{"formula": "OH-terminated amorphous SiO2 (4.1 OH nm⁻²)", "case": "C atom (in C7H9O2Si; bonded to H and 2 C; one of 5 alike) of the adsorbed product of the step O-SiPh(OMe)2* + H2O → O-SiPh(OH)(OMe)* + MeOH (earlier: SiPh(OMe)3 binds at O-H and loses OMe as MeOH), adsorbate coverage of 0.69 per nm²", "xc": "r2SCAN+rVV10", "remark": "one small patch, and a learned potential made the glass; the surface is metastable, as it has a lower form; the product may have lower forms", "d_C-H [Å]": 1.08, "carbon–carbon bond length [Å]": 1.39, "height above the topmost non-hydrogen atom of the adsorbate-free surface [Å]": -1.1}